Computed values

With r²SCAN, we obtain for TiSn3S8 in R-3m a length of lattice vector a of 7.376 Å, a lattice parameter c of 17.49 Å, a ρ of 3.993 g/cm³ and a mean nearest-neighbor separation of 2.511 Å.

Calculations on trigonal Si3C in No. 164 (+3% uniaxial deformation along [11-20]) with r²SCAN yield a length of lattice vector a of 3.409 Å, a lattice parameter c of 11.69 Å, a ρ of 2.668 g/cm³, a mean nearest-neighbor separation of 2.023 Å, a shortest center-to-vertex distance in the C coordination polyhedron of 1.915 Å and a longest C bond length in the first coordination shell of 2.078 Å.

With r²SCAN, we obtain for orthorhombic TiNb2Si6 in No. 21 a length of lattice vector a of 4.758 Å, a unit-cell edge length b of 8.271 Å, a lattice parameter c of 6.574 Å, a ρ of 5.164 g/cm³ and a mean nearest-neighbor separation of 2.564 Å.

Calculations on monoclinic AlB3N4 in No. 8 (+0.8% uniaxial deformation along [100]) with r2SCAN+rVV10 yield a length of lattice vector a of 5.845 Å, a unit-cell edge length b of 2.593 Å, a lattice parameter c of 9.135 Å, a ρ of 2.816 g/cm³, a mean nearest-neighbor separation of 1.512 Å and a shortest center-to-vertex distance in the B coordination polyhedron of 1.465 Å.

Calculations on monoclinic Rb2PdAsP in No. 11 (biaxial ε_∥ = +1.2%, (001) plane) with r²SCAN yield a length of lattice vector a of 6.767 Å, a unit-cell edge length b of 6.191 Å, a lattice parameter c of 7.912 Å, a ρ of 4.207 g/cm³, a mean nearest-neighbor separation of 2.771 Å and a shortest center-to-vertex distance in the P coordination polyhedron of 2.291 Å.

Calculations on trigonal ZrSn2S5Se in No. 156 with r2SCAN+D3(BJ) yield a length of lattice vector a of 3.690 Å, a lattice parameter c of 17.88 Å, a ρ of 4.473 g/cm³, a mean nearest-neighbor separation of 2.585 Å, a shortest center-to-vertex distance in the Se coordination polyhedron of 2.670 Å and a longest Se bond length in the first coordination shell of 2.670 Å.

Calculations on rhombohedral ordered Ge0.625Si0.375 in No. 160 (-1.2% uniaxial deformation along [11-20]) with HSE06 yield a length of lattice vector a of 3.945 Å, a lattice parameter c of 38.75 Å, a ρ of 4.300 g/cm³, a mean nearest-neighbor separation of 2.400 Å, a shortest center-to-vertex distance in the Si coordination polyhedron of 2.398 Å and a longest Si bond length in the first coordination shell of 2.412 Å.

With r²SCAN, we obtain for rhombohedral NaGaIn2Cl6 in No. 148 a length of lattice vector a of 7.326 Å, a lattice parameter c of 16.78 Å, a ρ of 3.418 g/cm³ and a mean nearest-neighbor separation of 2.585 Å.

With r²SCAN, we obtain for B2NP in P-4m2 (-1.2% biaxial strain in the (110) plane) a length of lattice vector a of 2.894 Å, a lattice parameter c of 8.066 Å, a ρ of 3.275 g/cm³, a mean nearest-neighbor separation of 1.740 Å, a shortest center-to-vertex distance in the B coordination polyhedron of 1.665 Å and a longest B bond length in the first coordination shell of 1.877 Å.

With r2SCAN+D3(BJ), we obtain for monoclinic NbOCl2Br in No. 12 (at 2 GPa) a length of lattice vector a of 12.43 Å, a unit-cell edge length b of 3.779 Å, a lattice parameter c of 10.82 Å, a ρ of 3.926 g/cm³, a mean nearest-neighbor separation of 2.209 Å and a shortest center-to-vertex distance in the O coordination polyhedron of 1.904 Å.

With r²SCAN, we obtain for tetragonal TaIr3Al2 in No. 123 a length of lattice vector a of 2.914 Å, a lattice parameter c of 10.03 Å, a ρ of 15.83 g/cm³ and a mean nearest-neighbor separation of 2.615 Å.

With r²SCAN, we obtain for trigonal Ca2MgO3 in No. 164 a length of lattice vector a of 3.257 Å, a lattice parameter c of 8.000 Å, a ρ of 3.444 g/cm³, a mean nearest-neighbor separation of 2.284 Å and an average distance from Mg to its 6 nearest neighbors of 2.215 Å.

With HSE06+D3, we obtain for trigonal Bi2STeCl2 in No. 156 (-1% uniaxial deformation along [0001]) a length of lattice vector a of 4.140 Å, a lattice parameter c of 12.51 Å, a ρ of 5.798 g/cm³, a mean nearest-neighbor separation of 2.871 Å, a shortest center-to-vertex distance in the S coordination polyhedron of 2.728 Å and a longest S bond length in the first coordination shell of 2.728 Å.

With r²SCAN, we obtain for tetragonal Na2CdSnS4 in No. 82 a length of lattice vector a of 6.447 Å, a lattice parameter c of 10.29 Å, a ρ of 3.149 g/cm³, a mean nearest-neighbor separation of 2.514 Å and an average distance from S to its 4 nearest neighbors of 2.625 Å.

With r²SCAN, we obtain for Cu2HgZrSe2Te2 in Fmm2 (+2% biaxial strain in the (100) plane) a length of lattice vector a of 8.276 Å, a unit-cell edge length b of 8.770 Å, a lattice parameter c of 12.25 Å, a ρ of 6.214 g/cm³, a mean nearest-neighbor separation of 2.544 Å and a shortest center-to-vertex distance in the Se coordination polyhedron of 2.440 Å.

Calculations on 211 MAX phase Ta2AlC with PBEsol yield a length of lattice vector a of 3.067 Å, a lattice parameter c of 13.86 Å, a ρ of 11.80 g/cm³ and a mean nearest-neighbor separation of 2.334 Å. When it is measured, a = 3.07, c = 13.8 Å (MAX phase) and the density is 11.82 g/cm³ (theoretical density from lattice parameters).